Calculated properties

transition-state theory on optB88-vdW//r2SCAN+rVV10 run on Si(100)-(2×1) with two H per dimer, one on each dimer atom, reaction Si-H* + BuPO3H2 → Si-O2P(OH)Bu* + H2 (BuPO3H2 = butylphosphonic acid), 1.18 nm² slab cell, gas phase at 10 Pa (remark: r2SCAN+rVV10 missed its lab check on sticking probabilities) finished: log10 of the net rate per site in s⁻¹, ignoring competing reactions (150 °C) = -2.6, log10 of the net rate per site in s⁻¹, ignoring competing reactions (250 °C) = -2.7, log10 of the net rate per site in s⁻¹, ignoring competing reactions (350 °C) = -2.7, log10 of the net rate per site in s⁻¹, ignoring competing reactions (450 °C) = -2.7
r2SCAN-D4//ωB97X-D3(BJ) run on the gas-phase ion-pair formation e⁻ + AlCl2(dmp) → AlCl2⁻ + dmp⁺ (rearranged) + e⁻, dmp: 3-dimethylaminopropyl (remark: not checked against measurements) finished: thermochemical threshold energy at 0 K = 7.48 eV
PBE0-D3(BJ)//ωB97X-D3(BJ) run on gaseous C2F5CH=CH2, name: 3,3,4,4,4-pentafluoro-1-butene (remark: not checked against measurements; the ion is at best metastable; a dipole-bound anion wouldn't show in this basis) finished: adiabatic electron affinity (the anion is much stretched) = -0.05 eV
RPBE run on the Σ3 (55-4)/(-1-18)[1-10] asymmetric tilt grain boundary in bcc Ta (remark: the same calculation in r2SCAN missed its lab check) finished: grain boundary energy = 0.664 J/m²
DFT-PBEsol run on wz-GaN:Mg,Hf with 8.33% Mg and 8.33% Hf as percentages of all cation sites, (0001)-oriented film at 0% biaxial strain, single Ga40Mg4Hf4N48 special quasirandom structure, monodomain (remark: not checked against measurements) finished: piezoelectric constant e33 = 1.23 C/m², piezoelectric constant e31 = -0.49 C/m², piezoelectric constant e15 = -0.29 C/m², piezoelectric constant e31,f of a clamped film = -0.90 C/m²
r2SCAN+rVV10 run on hydroxylated monoclinic HfO2(-111), with 2.3 terminal OH and 2.3 bridging OH per nm², band of the Hf-O stretch of OH bonded to two Hf (mixed with the skeletal bend at Hf bonded to three Cl and three O; one mode per cell) at the reacting site before the step O-HfCl3* + H2O → O-HfCl2(OH)* + HCl (earlier: HfCl4 binds at O-H and loses Cl as HCl), 1.3 nm² cell (remark: less sure, as it couples to atoms that were held) finished: share of the named motion in the band = 44 %
r2SCAN-D4//ωB97X-D3(BJ) run on gas-phase dissociative electron attachment e⁻ + Si(allyl)H3 → Si(allyl)H2 + H⁻ (remark: not checked against measurements) finished: thermochemical threshold energy at 0 K = 3.03 eV
rev-vdW-DF2 run on N at the coherent Cu(111)/bilayer h-BN interface, one solute atom per 0.66 nm², with BN strained 0.7% and 0.7% to fit a 1:1 surface-cell match at 0° rotation (remark: not checked against measurements; an idealized interface, with no sites tried inside the BN) finished: segregation energy from an interstitial site in bulk Cu (negative if bound) (most stable site) = -0.76 eV
r2SCAN-D4//ωB97X-D3(BJ) run on ion-pair production in the gas phase (e + AlH2(NiPr2) → AlH(NiPr2)⁺ + H⁻ + e) (remark: not checked against measurements) finished: thermochemical threshold energy at 0 K = 8.69 eV
r2SCAN ΔSCF on r2SCAN+rVV10 geometries run on Ir(111), with a quarter layer of O in fcc hollows (2×2), C atom (bonded to 3 H and Si; C-Si 1.86 Å; one of 3 alike) of intact adsorbed SiMe4, coverage 0.98 per nm² (remark: not checked against measurements; the hole is probably overscreened in this small cell) finished: core-level C 1s binding-energy shift (relative to C bonded to 3 H and Si in gaseous SiMe4, after adding the adsorbate-free surface's work function) = -0.53 eV, final-state (screening) part of the C 1s shift (relative to C bonded to 3 H and Si in gaseous SiMe4, after adding the adsorbate-free surface's work function) = -1.39 eV
DFT-PBEsol run on polar orthorhombic (Pca21) ZrO2 with Bi on 6.25% of the cation sites and compensating vacancies on 1.56% of the O sites, stress-free, one quasi-random Zr30Bi2O63 cell, uniform polarization reversal through the tetragonal structure (remark: not checked against measurements) finished: switching barrier = 48.5 meV per formula unit, energy of the reversed state relative to the start, with the dopants left in place = 37.5 meV per formula unit, spontaneous polarization (half the charge switched along c) = 47.6 μC/cm²
rev-vdW-DF2 run on Hf_S point defect in suspended monolayer 1T-HfS2 (remark: such values missed their lab check) finished: transition level above valence band (+2/+1) = 0.41 eV, transition level below conduction band (+2/+1) = 0.82 eV, transition level relative to the vacuum level (+2/+1) = -6.11 eV, transition level above valence band (+1/0) = 0.82 eV, transition level below conduction band (+1/0) = 0.40 eV, transition level relative to the vacuum level (+1/0) = -5.70 eV
DFT-r2SCAN run on gallium nitride [No. 186], undissociated basal screw dislocation, Burgers vector 1/3⟨11-20⟩, line along ⟨11-20⟩, core structure: shuffle set, in the middle of a six-membered ring, dipole array with cores 16 Å apart (remark: not checked against measurements) finished: smallest bond angle (at the core) = 91 degrees, largest bond angle (at the core) = 130 degrees, lowest change in an atom's Voronoi volume from the bulk (at the core) = -1.8 %, highest change in an atom's Voronoi volume from the bulk (at the core) = 3.2 %
scalar-relativistic PBE0 run on Kr + Rb system (two neutral atoms in free space), lowest-energy state found, classical scattering from the repulsive branch, as a function of c.m. collision energy (remark: not checked against measurements) finished: momentum-transfer cross section (at 100 eV) = 5.29 Å², momentum-transfer cross section (at 300 eV) = 3.02 Å², momentum-transfer cross section (at 1000 eV) = 1.53 Å², momentum-transfer cross section (at 3000 eV) = 0.801 Å²
DFT-r2SCAN run on calcium fluoride [No. 225], cleavage along the (311) plane, fluorite, corrugated cut, interlock depth 0.82 Å, F termination on both faces (remark: this cut was chosen for its relaxed work, and a flat one may break fewer bonds) finished: rigid separation energy (at a rigid opening of 1.05 Å) = 1.261 J/m², rigid separation energy (at a rigid opening of 1.4 Å) = 1.596 J/m², rigid separation energy (at a rigid opening of 1.9 Å) = 1.883 J/m², rigid separation energy (at a rigid opening of 2.6 Å) = 2.057 J/m², rigid separation energy (at a rigid opening of 3.6 Å) = 2.132 J/m², rigid separation energy (rigidly separated, far apart) = 2.147 J/m²
r2SCAN on r2SCAN+rVV10 geometries run on α-cristobalite SiO2(101) with 4.9 single silanols per nm², O atom (in C2H6InO3; bonded to 2 O) of the adsorbed product of the step O-InMe2* + O3 → O-InMe(CH2-OOOH)* (earlier: InMe3 binds at O-H and loses Me as CH4), coverage 0.61 per nm² (remark: the product may have lower forms) finished: Bader charge of O (ground state) = -0.09 e